Calculated properties

[r2SCAN+rVV10] HNMe2 adsorbed on Si(100)-(2×1), with one Cl on each dimer atom, intact molecule, surface coverage 0.85 nm^-2 (remark: not checked against measurements): adsorption energy E_ads (negative = exothermic) = -0.27 eV
[scalar-relativistic r2SCAN] isolated neutral P–Au diatomic system, lowest electronic state obtained, classical binary collision, repulsive part of the potential only, phosphorus on gold at rest, incident energy in the lab frame (remark: not checked against measurements): nuclear stopping cross-section ε_n at an incident energy of 116 eV = 109 eV Å², nuclear stopping cross-section ε_n at an incident energy of 347 eV = 209 eV Å², nuclear stopping cross-section ε_n at an incident energy of 1157 eV = 373 eV Å², nuclear stopping cross-section ε_n at an incident energy of 3472 eV = 568 eV Å²
[HSE06 ΔSCF on r2SCAN geometries] non-crystalline InGaZnO4 formed by cooling at 3 kelvin per picosecond, O atom (of a hydroxyl; neighbours Ga at 2.04 Å (which has 5 O), Zn at 2.16 Å (5 O), In at 2.18 Å (6 O); H at 1.001 Å; 1.0 Å from the defect) at interstitial H (charge +1; as a hydroxyl; nearest metals Zn at 2.3 Å, Ga at 2.4 Å, Zn at 2.4 Å, In at 2.6 Å and Zn at 2.7 Å) (remark: a learned potential made the glass; without the cell's charged background, about 0.2 eV higher per unit of positive charge): O 1s chemical shift in binding energy, referenced to the average of all O sites in the defect-free film = 0.84 eV
[DD-r2SCAN] monoclinic HfO2 [P21/c], N on O's site next to interstitial Li, in its lowest form at each charge (remark: the pair may not be bound; not checked against measurements): relaxation volume at charge +2, Fermi level at the top of the valence band = 5.5 Å³, trace of the relaxation volume tensor for q = +2, E_F at the CBM = 8.0 Å³, biaxial strain coefficient of the formation energy ((001) plane, tensile strain positive) in charge state +2, Fermi energy at the valence-band maximum = -64 meV/%, dE_f/dε (uniaxial stress ∥ [100], tensile ε > 0, q = +2, E_F = E_VBM) = 10 meV/%